| Formula | System | Functional | Remark | A$_{iso}$(⁶⁹Ga) [MHz] | Dipolar hyperfine coupling T(⁶⁹Ga) (A∥ = A$_{iso}$ + 2T) [MHz] |
|---|---|---|---|---|---|
| gallium mononitride (GaN) | iron–vacancy defect pair (FeGa–VN), charge +3, spin 5/2, about C3v symmetry, nucleus: Ga with 4 N at 1.94 to 1.96 Å, 4.11 Å from the atom with the most spin, mean of 3 alike | PBEsol on HSE06 geometries | the isotropic part lacks core polarization | -0.64 | 0.26 |